compound & symmetry & theory & result \\
\hline
Ba3Sc(CO3)F7 & Cmcm & HSE06 & computed smallest direct band-gap energy Eg,dir 7.19 eV \\
Sc4AsSe3 & R-3m & r2SCAN & magnetic moment per atom 0.0 μ_B/atom \\